First-principles data

r²SCAN+rVV10//rev-vdW-DF2 predicts that the Langmuir–Hinshelwood step acac(a) + CH$_{3}$OH(a) → Hacac(a) + CH$_{3}$O(a) over Ru(10$\bar{1}$1) (Hacac: acetylacetone (enol), acac: acetylacetonate) (remark: the same calculation in rev-vdW-DF2 missed its lab check) has an activation barrier from the separately adsorbed reactants of 0.58 eV.
harmonic transition-state theory on rev-vdW-DF2 gives *CH$_{2}$NC(CH$_{3}$)NC + *O → *CHNC(CH$_{3}$)NC + *OH on Co(0001) (remark: this method missed its lab check on barriers) a log10 of the forward rate constant in s⁻¹ (200 °C, per site at unit coverages) of 3.3, a log10 of the forward rate constant in s⁻¹ (300 °C, per site at unit coverages) of 5.1, a log10 of the forward rate constant in s⁻¹ (400 °C, per site at unit coverages) of 6.3 and a log10 of the backward rate constant in s⁻¹ (300 °C, per site at unit coverages) of 5.3.
rev-vdW-DF2 predicts that NH$_{3}$* → NH$_{2}$* + H* on ethylbenzene-precovered Mo(110) (1.1 molecules/nm²) (1.75 nm² cell, PhEt: ethylbenzene) (remark: this method missed its lab check on clean surfaces' barriers) has an activation barrier from the adsorbed reactant of 0.76 eV and a reverse activation barrier from the separately adsorbed products of 1.64 eV.
transition-state theory on r²SCAN+rVV10 predicts that the reaction SiCl3* → SiCl2* + Cl* (decomposition of an adsorbed fragment; the group's Cl moves to a surface Ge atom that is two bonds from its site, and its Si atom bonds to a surface Ge atom that is two bonds from its site) at the two atoms of one dimer (Ge-SiCl3 and Ge-Cl) on Si(001) 2×1 surface with the first layer replaced by Ge, without co-adsorbates (2.36 nm² simulation cell) (remark: this method missed its lab check on barriers; a state with two lone dangling bonds may have a lower, spin-polarized form) has a log10 of the rate constant of crossing the barrier in s⁻¹ (400 °C) of 3.5, a log10 of the rate constant of crossing the barrier in s⁻¹ (600 °C) of 5.7, a log10 of the rate constant of crossing the barrier in s⁻¹ (800 °C) of 7.1 and a log10 of the rate constant of crossing the barrier in s⁻¹ (1000 °C) of 8.1.
r²SCAN-D4//ωB97X-D3(BJ) predicts that the gas-phase DEA reaction TiCl$_{2}$I + e⁻ → TiCl$_{2}$ + I⁻ (remark: not checked against measurements) has a thermochemical threshold energy at 0 K of 0.22 eV.
r²SCAN+rVV10 gives the reaction Ga-O + H2O → Ga-OH + H-O of one molecule with one Ga-O bond in amorphous-phase Ga$_{2}$O$_{3}$ (at one 1.79 Å bond picked for a low product, with the attacked Ga bonded to 4 O, and the leaving O to 2 Ga at an angle of 103° to the bond, with the molecule beside it, before it reacts) (remark: a learned potential made the glass; other bonds change too) a Bader charge of the attacked Ga of 1.91 e, a Bader charge of the leaving O of -1.25 e, a Bader charge of the molecule's O of -1.31 e and a Bader charge of the transferred H of 0.65 e.
r²SCAN predicts that Si substituting for Al at the (211) twin boundary in θ-CuAl$_{2}$ (substitutional at an Al site 1.5 Å from the GB plane, one solute per 0.74 nm²) (remark: not checked against measurements) has a segregation energy from a substitutional site in bulk CuAl2 (negative if bound) of 0.03 eV.
LAK on r²SCAN geometries gives an O atom (bonded to 3 In at 2.03 to 2.13 Å) in a-In–Ga–Zn–O with cation ratio In:Ga:Zn = 4:1:1 (quenched structure 3, no defects) (remark: such values missed their lab check; a learned potential made the glass) a quadrupole coupling C_Q of ¹⁷O of 5.37 MHz.